Simulation summary

trigonal NiZn6Zr2 in P-3m1 / r2SCAN meta-GGA / magnitude of the Ni quadrupole coupling constant: 0.512 MHz / highest-frequency Ni NQR line: 0.256 MHz / electric field gradient Vzz at Zn: -1.46 ×10²¹ V/m² / EFG asymmetry (Zn): 0.99 / magnitude of the Zn quadrupole coupling constant: 4.32 MHz / highest-frequency Zn NQR line: 1.14 MHz
NaCa3OsO6 in R-3c / r2SCAN meta-GGA / magnitude of the Ca quadrupole coupling constant: 2.19 MHz / highest-frequency Ca NQR line: 0.452 MHz / electric field gradient Vzz at O: 5.60 ×10²¹ V/m² / EFG asymmetry (O): 0.15 / magnitude of the O quadrupole coupling constant: 3.47 MHz / highest-frequency O NQR line: 1.04 MHz
orthorhombic Bi2CoO8Sb in Cmmm / r2SCAN+U / magnitude of the Co quadrupole coupling constant: 81.3 MHz / highest-frequency Co NQR line: 16.0 MHz / electric field gradient Vzz at Sb: -7.31 ×10²¹ V/m² / EFG asymmetry (Sb): 0.29 / magnitude of the Sb quadrupole coupling constant: 96.0 MHz / highest-frequency Sb NQR line: 28.3 MHz
monoclinic Cl5GaHf in C2/c / r2SCAN+rVV10 / magnitude of the Hf quadrupole coupling constant: 2438 MHz / highest-frequency Hf NQR line: 511 MHz
tetragonal CrMg30NiO32 in P4/mmm / r2SCAN+U / magnitude of the Cr quadrupole coupling constant: 38.0 MHz / highest-frequency Cr NQR line: 19.0 MHz
hexagonal CaMg6Sr2 in P6/mmm / r2SCAN meta-GGA / magnitude of the Ca quadrupole coupling constant: 0.903 MHz / highest-frequency Ca NQR line: 0.193 MHz / electric field gradient Vzz at Mg: 1.43 ×10²¹ V/m² / EFG asymmetry (Mg): 0.10 / magnitude of the Mg quadrupole coupling constant: 6.89 MHz / highest-frequency Mg NQR line: 2.06 MHz
Zn4AsNBr2 in I-4 / r2SCAN meta-GGA / magnitude of the As quadrupole coupling constant: 15.7 MHz / highest-frequency As NQR line: 7.87 MHz / electric field gradient Vzz at N: 0.39 ×10²¹ V/m² / EFG asymmetry (N): 0.00 / magnitude of the N quadrupole coupling constant: 0.190 MHz / highest-frequency N NQR line: 0.143 MHz
BaMg4Au4 in P42/nmc / r2SCAN meta-GGA / magnitude of the Mg quadrupole coupling constant: 2.85 MHz / highest-frequency Mg NQR line: 0.766 MHz
tetragonal Ga3NbSc4 in I4/mcm / r2SCAN meta-GGA / magnitude of the Nb quadrupole coupling constant: 104 MHz / highest-frequency Nb NQR line: 17.3 MHz
orthorhombic NbZnZr6 in Fmmm / r2SCAN meta-GGA / magnitude of the Zn quadrupole coupling constant: 1.26 MHz / highest-frequency Zn NQR line: 0.337 MHz
tetragonal Ga3MnSr in I-4m2 / r2SCAN meta-GGA / magnitude of the Mn quadrupole coupling constant: 24.7 MHz / highest-frequency Mn NQR line: 7.40 MHz
HfZrTi in P-6m2 / r2SCAN meta-GGA / magnitude of the Zr quadrupole coupling constant: 15.5 MHz / highest-frequency Zr NQR line: 4.65 MHz / electric field gradient Vzz at Ti: -0.65 ×10²¹ V/m² / EFG asymmetry (Ti): 0.00 / magnitude of the Ti quadrupole coupling constant: 3.90 MHz / highest-frequency Ti NQR line: 0.835 MHz
LaAu4Al in Cmmm / r2SCAN meta-GGA / magnitude of the Al quadrupole coupling constant: 2.03 MHz / highest-frequency Al NQR line: 0.543 MHz
monoclinic Ag6GaZn2 in C2/c / r2SCAN meta-GGA / magnitude of the Ga quadrupole coupling constant: 5.75 MHz / highest-frequency Ga NQR line: 3.00 MHz
rhombohedral As3Ba8BiI4 in R-3m / r2SCAN+rVV10 / magnitude of the As quadrupole coupling constant: 22.3 MHz / highest-frequency As NQR line: 11.6 MHz
rhombohedral O12P3SbZr in R3c / r2SCAN meta-GGA / magnitude of the Sb quadrupole coupling constant: 5.81 MHz / highest-frequency Sb NQR line: 1.74 MHz / electric field gradient Vzz at P: -2.63 ×10²¹ V/m² / EFG asymmetry (P): 0.62